At the r2SCAN meta-GGA level, Pd14AlSn (P4/mmm) shows a shear elastic modulus of 45 GPa and an elastic modulus (E) of 126 GPa. According to r2SCAN meta-GGA, the (010) surface of LaMoO4 (P21/c) has a surface energy of 0.6 J/m². At the r2SCAN meta-GGA level, Ho₂Tm₂Ir₃ (R3̄m) shows a formation energy of -1.0 eV/atom. According to spin-polarised G₀W₀@r2SCAN, murdochite-type Ni6MnO8 (Fm-3m) (start: r²SCAN) has an energy of the lowest unoccupied d state above the CBM (G0W0 from r2SCAN) of 0.00 eV.